Computed values

| crystal | space group | case | functional | result |
|---|---|---|---|---|
| B2 RhAl | Pm-3m | - | LDA+SOC | density of states within about 0.2 eV of the Fermi energy 0.293 states/eV per atom; mean Fermi velocity ⟨vF⟩ 4.909 10⁵ m/s |
| Au2MgCaBa | I-4m2 | - | MS2 | density of states within about 0.2 eV of the Fermi energy 0.626 states/eV per atom |
| Cu2AgMg3 | P4/mmm | - | r²SCAN | density of states within about 0.2 eV of the Fermi energy 0.291 states/eV per atom; polarization-averaged intraband plasma energy 8.228 eV; intraband plasma frequency ωp (E ∥ ab) 8.301 eV; Drude plasma energy ħω_p along the c axis 8.081 eV; orientation-averaged ρλ product 9.114 10⁻¹⁶ Ω m²; bulk resistivity × MFP, basal plane 8.856 10⁻¹⁶ Ω m² |
| Nb2SiC | P63/mmc | on the lattice of Nb2GaC | LDA | density of states within about 0.2 eV of the Fermi energy 0.542 states/eV per atom |
| TaZrSe2Te2 | P3m1 | at the lattice parameters of ZrPtSe2Te2 | rVV10 | density of states within about 0.2 eV of the Fermi energy 0.620 states/eV per atom |
| InSrBa2 | P4/mmm | - | PBEsol | density of states within about 0.2 eV of the Fermi energy 0.991 states/eV per atom; mean Fermi velocity ⟨vF⟩ 2.717 10⁵ m/s; Hill shear modulus 9.52 GPa; VRH-averaged elastic modulus E 23.43 GPa; C11 28.06 GPa; C12 7.95 GPa |
| SnGaCu | P4/nmm | - | SOGGA | density of states within about 0.2 eV of the Fermi energy 0.371 states/eV per atom; polarization-averaged intraband plasma energy 7.801 eV; intraband plasma frequency ωp (E ∥ ab) 8.153 eV; Drude plasma energy ħω_p along the c axis 7.044 eV; orientation-averaged ρλ product 9.394 10⁻¹⁶ Ω m²; bulk resistivity × MFP, basal plane 8.617 10⁻¹⁶ Ω m² |
| Hf2NbSiC4 | P3m1 | at the lattice parameters of NbTi2SiC4 | optB88-vdW | density of states within about 0.2 eV of the Fermi energy 0.360 states/eV per atom |